We ran PBEsol on HSE06 geometries on Cr at the Ti position in anatase O2Ti (0 charge state, total spin 1, close to C2v) and found that its summed spin population Σρ(Cr) is 1.83 electrons, its summed spin population Σρ(O) is 0.02 electrons and its summed spin population Σρ(Ti) is 0.15 electrons.
We ran r2SCAN on HSE06 geometries on Cr on Si's site in Si2N2O (Cmc21) (charge -1, spin 3/2, about C1 symmetry) and found that its summed spin population Σρ(Cr) is 2.71 electrons, its summed spin population Σρ(N) is 0.14 electrons, its summed spin population Σρ(O) is 0.08 electrons and its summed spin population Σρ(Si) is 0.07 electrons.